compound, case, method, remark, "transition-state energy for polarization switching, relative to the initial polar state [meV per formula unit]"
wurtzite Al0.67Sc0.33N with Lu on 16.7% of the cation sites, "stress-free, one quasi-random Al24Sc16Lu8N48 cell, lowest unconstrained path found for polarization reversal in 48 formula units", r2SCAN+rVV10, not checked against measurements, 43.1